{"formula": "the aqueous cleavage of the Si-F bond of Si(OSiH3)3-F (a cluster model of fluorinated SiO2) by acid hydrolysis with H3O⁺", "case": "3 further explicit waters, etchant at 1 mol/L, associative path", "xc": "DLPNO-CCSD(T)/CBS//B3LYP-D4 plus ωB97M-V/SMD solvation", "remark": "this method missed its lab check; probably too high, as the hydronium must stay beside the bond", "free energy of the pre-reaction complex with respect to the isolated reactants at 25 °C [kJ mol⁻¹]": 51.1, "relative Gibbs energy of TS1 (Si-O formation, 25 °C, separated reactants taken as zero) [kJ mol⁻¹]": 88.0, "ΔG(separated reactants → intermediate adduct) at 25 °C [kJ mol⁻¹]": 86.3, "free energy of the second transition state (Si–F bond breaking and 2 hydrogen transfers) with respect to the isolated reactants at 25 °C [kJ mol⁻¹]": 123.7, "relative Gibbs energy of the post-reaction complex (25 °C, separated reactants as zero) [kJ mol⁻¹]": 80.5}
{"formula": "the aqueous cleavage of the W-O bond of WO2(OH)-OWO2OH (a cluster model of WO3) by OH⁻", "case": "1 further explicit water, etchant at 1 mol/L, hydrolysis", "xc": "LC-ωPBE-D3(BJ)/SMD//B3LYP-D4", "remark": "this method missed its lab check; includes the metal's uptake of water; the metal may hold too few waters; with so few waters the separated reactants lie too high, so the etchant seems too reactive; forms with a further bridge, which can be much lower, were left out", "free energy of the pre-reaction complex with respect to the isolated reactants at 25 °C [kJ mol⁻¹]": -106.1, "G(TS) − ΣG(isolated reactants) for W–O bond cleavage at 25 °C [kJ mol⁻¹]": -96.9, "relative Gibbs energy of the post-reaction complex (25 °C, separated reactants as zero) [kJ mol⁻¹]": -105.8}
{"formula": "the aqueous cleavage of the Si-O bond of Si(CH3)3-OSiH3 (a cluster model of a low-k organosilicate) by F⁻", "case": "3 further explicit waters, etchant at 1 mol/L, associative path", "xc": "PBE0-D3(BJ)/SMD//B3LYP-D4", "remark": "this method missed its lab check", "free energy of the pre-reaction complex with respect to the isolated reactants at 25 °C [kJ mol⁻¹]": 35.7, "relative Gibbs energy of TS1 (Si-F formation, 25 °C, separated reactants taken as zero) [kJ mol⁻¹]": 95.9, "ΔG(separated reactants → intermediate adduct) at 25 °C [kJ mol⁻¹]": 86.0, "Gibbs energy of the Si–O cleavage transition state (TS2) at 25 °C measured from the reactants at infinite separation [kJ mol⁻¹]": 90.6, "relative Gibbs energy of the post-reaction complex (25 °C, separated reactants as zero) [kJ mol⁻¹]": 54.5}
{"formula": "oxidative attack of H₂O₂ on the Ge–Si bond of the GeH₃–SiH₃ cluster model of SiGe in water", "case": "3 extra explicit H2O, [etchant] = 1 M, multistep oxidation pathway", "xc": "ωB97M-V/C-PCM//B3LYP-D4", "remark": "this method missed its lab check", "free energy of the pre-reaction complex with respect to the isolated reactants at 25 °C [kJ mol⁻¹]": 31.9, "G_rel (intermediate, scissile bond intact, 25 °C, zero at separated reactants) [kJ mol⁻¹]": 112.8, "Gibbs energy of the second transition state relative to the separated reactants (Ge-O forms, Ge-Si breaks, O-O breaks and H transfer, 25 °C) [kJ/mol]": 141.8, "relative Gibbs energy of the post-reaction complex (25 °C, separated reactants as zero) [kJ mol⁻¹]": -394.9}
{"formula": "aqueous-phase reaction of HF₂⁻ with Si(OSiH₃)₂(OH)-Cl (a cluster representing SiO₂ with residual chlorine) that breaks the Si–Cl bond", "case": "direct mechanism with no adduct intermediate, 3 additional explicit waters, etchant concentration 1 mol/L", "xc": "ωB97M-V/C-PCM//B3LYP-D4", "remark": "this method missed its lab check", "free energy of the pre-reaction complex with respect to the isolated reactants at 25 °C [kJ mol⁻¹]": 19.7, "ΔG(separated reactants → TS, 25 °C) for concerted Si–F formation and Si–Cl cleavage [kJ mol⁻¹]": 36.1, "relative Gibbs energy of the post-reaction complex (25 °C, separated reactants as zero) [kJ mol⁻¹]": -57.0}
{"formula": "Si–Si bond cleavage by water in the presence of aqueous ethylenediamine in the Si model cluster SiH(SiH₃)₂-SiH₃", "case": "with 3 extra explicit water molecules and 1 M etchant, via an associative route", "xc": "ωB97M-V/SMD//B3LYP-D4", "remark": "this method missed its lab check", "free energy of the pre-reaction complex with respect to the isolated reactants at 25 °C [kJ mol⁻¹]": 22.8, "relative Gibbs energy of TS1 (Si-O formation, 25 °C, separated reactants taken as zero) [kJ mol⁻¹]": 70.6, "free energy of intermediate 1 (adduct) at 25 °C with respect to the separated reactants [kJ mol⁻¹]": 59.6, "free energy of the second transition state (Si–Si bond breaking with hydrogen transfer) with respect to the isolated reactants at 25 °C [kJ mol⁻¹]": 76.0, "second-intermediate free energy referenced to the free reactants (bond broken, entering group bonded to the centre, 25 °C) [kJ mol⁻¹]": 69.9, "ΔG(separated reactants → H-transfer TS3) at 25 °C [kJ mol⁻¹]": 81.4}
{"formula": "F⁻-mediated splitting of Si(OH)₃-NHBH₂ (SiBN model cluster) at its Si–N bond under aqueous conditions", "case": "with 3 extra explicit water molecules and 1 M etchant, via an associative route", "xc": "ωB97M-V/SMD//B3LYP-D4", "remark": "this method missed its lab check", "free energy of the pre-reaction complex with respect to the isolated reactants at 25 °C [kJ mol⁻¹]": 10.5, "relative Gibbs energy of TS1 (Si-F formation, 25 °C, separated reactants taken as zero) [kJ mol⁻¹]": 37.1, "ΔG(separated reactants → intermediate adduct) at 25 °C [kJ mol⁻¹]": 29.3, "relative Gibbs energy of TS2 (Si-N cleavage and H transfer, 25 °C, separated reactants = 0) [kJ mol⁻¹]": 95.2, "relative Gibbs energy of the post-reaction complex (25 °C, separated reactants as zero) [kJ mol⁻¹]": -16.8}
{"formula": "aqueous oxidation of the Ge-H bond of GeH(GeH3)2-H (a cluster model of germanium) by H2O2 with F⁻", "case": "one-step oxidation by 1 molar preassociated etchant with 3 added explicit waters", "xc": "LC-ωPBE-D3(BJ)/SMD//B3LYP-D4", "remark": "this method missed its lab check", "free energy of the pre-reaction complex with respect to the isolated reactants at 25 °C [kJ mol⁻¹]": 18.3, "Gibbs energy of the transition state relative to the separated reactants (Ge-O forms, H-O forms, Ge-H breaks, O-O breaks and H transfer, 25 °C) [kJ/mol]": 184.4, "relative Gibbs energy of the post-reaction complex (25 °C, separated reactants as zero) [kJ mol⁻¹]": -333.9}
{"formula": "aqueous oxidation of the Ge-Ge bond of Ge(GeH3)(OH)2-GeH3 (a cluster model of germanium) by peracetic acid with HF", "case": "multi-step oxidation pathway, 3 extra explicit waters, 1 mol L⁻¹ pre-associated etchant", "xc": "PBE0-D3(BJ)/SMD//B3LYP-D4", "remark": "this method missed its lab check", "free energy of the pre-reaction complex with respect to the isolated reactants at 25 °C [kJ mol⁻¹]": 2.3, "ΔG(separated reactants → intermediate adduct) at 25 °C [kJ mol⁻¹]": 21.8, "Gibbs energy of the second transition state relative to the separated reactants (2 Ge-O bonds form, Ge-Ge breaks and O-O breaks, 25 °C) [kJ/mol]": 74.0, "relative Gibbs energy of the post-reaction complex (25 °C, separated reactants as zero) [kJ mol⁻¹]": -360.5}
{"formula": "the aqueous cleavage of the Si-N bond of Si(OH)3-N(SiH3)2 (a cluster model of silicon nitride) by H2SO4", "case": "3 further explicit waters, etchant at 1 mol/L, its parts already together, associative path", "xc": "ωB97M-V/C-PCM//B3LYP-D4", "remark": "this method missed its lab check", "free energy of the pre-reaction complex with respect to the isolated reactants at 25 °C [kJ mol⁻¹]": 6.3, "free energy of TS1 (Si–O formation with H transfer) relative to the isolated reactants at 25 °C [kJ mol⁻¹]": 28.2, "ΔG(separated reactants → intermediate adduct) at 25 °C [kJ mol⁻¹]": 24.4, "Gibbs energy of the Si–N cleavage transition state (TS2) at 25 °C measured from the reactants at infinite separation [kJ mol⁻¹]": 28.4, "relative Gibbs energy of the post-reaction complex (25 °C, separated reactants as zero) [kJ mol⁻¹]": -0.8}
{"formula": "aqueous cleavage of the Si-Si bond of SiH2-SiH2 in the ring SiH2(SiH2)5 (a cluster model of amorphous silicon) by water", "case": "associative pathway in pure water, 3 extra explicit H2O", "xc": "ωB97M-V/C-PCM//B3LYP-D4", "remark": "this method missed its lab check", "free energy of the pre-reaction complex with respect to the isolated reactants at 25 °C [kJ mol⁻¹]": 28.7, "free energy of intermediate 1 (adduct) at 25 °C with respect to the separated reactants [kJ mol⁻¹]": 126.6, "relative Gibbs energy of TS2 (Si-Si cleavage, 25 °C, separated reactants = 0) [kJ mol⁻¹]": 144.6, "second-intermediate free energy referenced to the free reactants (bond broken, entering group bonded to the centre, 25 °C) [kJ mol⁻¹]": 123.4, "relative Gibbs energy of the post-reaction complex (25 °C, separated reactants as zero) [kJ mol⁻¹]": -36.0}
{"formula": "strained SiO₂ etching by OH⁻(aq) (ring cluster SiF₂O(SiH₂O)₂, Si-O bond broken at SiF₂-O)", "case": "with 3 extra explicit water molecules and 1 M etchant, via an associative route", "xc": "PBE0-D3(BJ)/SMD//B3LYP-D4", "remark": "this method missed its lab check", "free energy of the pre-reaction complex with respect to the isolated reactants at 25 °C [kJ mol⁻¹]": 32.6, "free energy of TS1 (Si–O formation with H transfer) relative to the isolated reactants at 25 °C [kJ mol⁻¹]": 32.7, "ΔG(separated reactants → intermediate adduct) at 25 °C [kJ mol⁻¹]": -49.1, "Gibbs energy of the Si–O cleavage transition state (TS2) at 25 °C measured from the reactants at infinite separation [kJ mol⁻¹]": -14.7, "relative Gibbs energy of the post-reaction complex (25 °C, separated reactants as zero) [kJ mol⁻¹]": -64.4}
{"formula": "the aqueous oxidation of the Si-Si bond of Si(SiH3)(NH2)(OH)-SiH3 (a cluster model of silicon with nitrogen) by HO2⁻", "case": "3 further explicit waters, etchant at 1 mol/L, multistep oxidation", "xc": "PBE0-D3(BJ)/SMD//B3LYP-D4", "remark": "this method missed its lab check", "free energy of the pre-reaction complex with respect to the isolated reactants at 25 °C [kJ mol⁻¹]": -10.9, "relative Gibbs energy of TS1 (Si-O formation, 25 °C, separated reactants taken as zero) [kJ mol⁻¹]": 24.8, "ΔG(separated reactants → intermediate adduct) at 25 °C [kJ mol⁻¹]": 6.1, "free energy of the second transition state (Si–O bond forming, Si–Si and O–O bonds breaking, hydrogen transfer) with respect to the isolated reactants at 25 °C [kJ mol⁻¹]": 13.2, "relative Gibbs energy of the post-reaction complex (25 °C, separated reactants as zero) [kJ mol⁻¹]": -527.8}
{"formula": "breaking of the Si-Ge bond in a cluster model of SiGe, Si(GeH₃)₃-GeH₃, on reaction with OH⁻ in the aqueous phase", "case": "with 3 extra explicit water molecules and 1 M etchant, via an associative route", "xc": "LC-ωPBE-D3(BJ)/SMD//B3LYP-D4", "remark": "this method missed its lab check", "free energy of the pre-reaction complex with respect to the isolated reactants at 25 °C [kJ mol⁻¹]": 29.6, "relative Gibbs energy of TS1 (Si-O formation, 25 °C, separated reactants taken as zero) [kJ mol⁻¹]": 65.9, "free energy of intermediate 1 (adduct) at 25 °C with respect to the separated reactants [kJ mol⁻¹]": 53.2, "second-intermediate free energy referenced to the free reactants (bond broken, entering group bonded to the centre, 25 °C) [kJ mol⁻¹]": 55.0, "ΔG(separated reactants → H-transfer TS3) at 25 °C [kJ mol⁻¹]": 57.8, "relative Gibbs energy of the post-reaction complex (25 °C, separated reactants as zero) [kJ mol⁻¹]": -35.5}
{"formula": "the aqueous cleavage of the Ga-As bond of Ga(OH)2(H2O)-AsH2 (a cluster model of GaAs) by OH⁻", "case": "1 further explicit water, etchant at 1 mol/L, hydrolysis", "xc": "PBE0-D3(BJ)/SMD//B3LYP-D4", "remark": "this method missed its lab check; includes the metal's uptake of water; the metal may hold too few waters; with so few waters the separated reactants lie too high, so the etchant seems too reactive", "free energy of the pre-reaction complex with respect to the isolated reactants at 25 °C [kJ mol⁻¹]": -69.9, "free energy of activation for step 1 (Ga-As bond rupture with Ga-O bond formation) relative to the separate reactants at 25 °C [kJ mol⁻¹]": 23.8, "Gibbs energy of the intermediate relative to the separated reactants (with the bond broken and no new group other than water on the metal, 25 °C) [kJ/mol]": 4.2, "relative Gibbs energy of the post-reaction complex (25 °C, separated reactants as zero) [kJ mol⁻¹]": -59.2}
{"formula": "low-k OSG Si-O hydrolysis (aqueous, ethylenediamine-assisted, cluster model Si(CH₃)(OH)₂-OSiH₃)", "case": "with 3 extra explicit water molecules and 1 M etchant, via an associative route", "xc": "PBE0-D3(BJ)/SMD//B3LYP-D4", "remark": "this method missed its lab check", "free energy of the pre-reaction complex with respect to the isolated reactants at 25 °C [kJ mol⁻¹]": -5.2, "Gibbs free energy of the first transition state (Si-O bond formation and 2 H transfers) relative to the separated reactants at 25 °C [kJ mol⁻¹]": 52.4, "ΔG(separated reactants → intermediate adduct) at 25 °C [kJ mol⁻¹]": 45.4, "Gibbs energy of the Si–O cleavage transition state (TS2) at 25 °C measured from the reactants at infinite separation [kJ mol⁻¹]": 60.6, "relative Gibbs energy of the post-reaction complex (25 °C, separated reactants as zero) [kJ mol⁻¹]": 1.0}